Computed values

According to r2SCAN, a Ba–F defect pair (Ba(Hf)–F(O)) in monoclinic hafnium dioxide (space group P21/c) (3-coordinate O site, mean O–Hf bond length 2.08 Å, spin-only moments 1 μB (charge 0) and 0 μB (charge -1)) (remark: one charge is never the lowest (negative U); such energies were too low in their lab check) has a vertical emission energy if radiative (electron capture at charge 0) of 2.43 eV.